Computed values

At the r²SCAN level, a 2D slab of TaWSe4 shows a work function of 5.4 eV.

At the optB86b-vdW level, a sheet of C (remark: doubtful) shows a work function of 4.4 eV.

According to LDA, a 2D slab of In2Sb2Se3Te3 (remark: doubtful) has a work function of 5.6 eV.

According to PBE, a 2D slab of SnCuO2 (uniaxial strain of +1.6% parallel to the shortest primitive vector) (remark: doubtful) has a work function of 5.1 eV.

According to PW91, a 2D slab of PdTa2S5Se (uniaxial strain of +3% parallel to the shortest primitive vector) (remark: doubtful) has a work function of 5.6 eV.

At the PBE level, a sheet of TaAsCl (+3.2% uniaxial strain along a shortest lattice vector, other dimensions held) (remark: doubtful) shows a work function of 5.3 eV.

At the PBE level, a sheet of ReSeTe (remark: doubtful) shows a work function of 4.1 eV.

According to PBEsol, a 2D slab of indium(III) telluride has a work function of 5.3 eV.

At the LDA level, a 2D slab of GeSSe shows a work function of 5.8 eV.

According to PBE, a 2D slab of NbWSe3S (+0.8% equibiaxial in-plane strain) has a work function of 5.5 eV.

At the PBE level, a 2D slab of NbTeSe shows a work function of 4.7 eV.

At the PBEsol level, a 2D slab of SbVSe4 shows a work function of 5.3 eV.

According to LDA+U, a 2D slab of TaMoO4 (-0.75% equibiaxial in-plane strain) has a work function of 7.7 eV.

At the vdW-DF level, a 2D slab of MoVS4 (uniaxial strain εyy = -1%, y in-plane and ⊥ shortest lattice vector) shows a work function of 6.1 eV.

At the vdW-DF-cx level, a 2D slab of HfZrSe10 shows a work function of 5.0 eV.

According to LDA, a sheet of MnPS3 has a work function of 4.6 eV.

According to PBE+D3(BJ), a 2D slab of silicon (remark: doubtful) has a work function of 4.6 eV.

According to PW91, a 2D slab of HfBiCl has a work function of 4.0 eV.

According to PBEsol, a 2D slab of titanium diselenide (-2% equibiaxial in-plane strain) has a work function of 5.3 eV.

According to vdW-DF-cx, a 2D slab of Mo4SSeTe6 (+3% equibiaxial in-plane strain) (remark: doubtful) has a work function of 5.0 eV.

According to PBE, a 2D slab of tantalum ditelluride has a work function of 4.4 eV.

According to LDA, a 2D slab of Hf2VS6 has a work function of 6.0 eV.

According to HSE06, a 2D slab of MoSSe (fixed GeSSe cell) (remark: doubtful: this k-mesh is coarse for a metal) has a work function of 5.4 eV.

According to r2SCAN+rVV10, a 2D slab of HfWSe2Te2 (remark: doubtful) has a work function of 5.0 eV.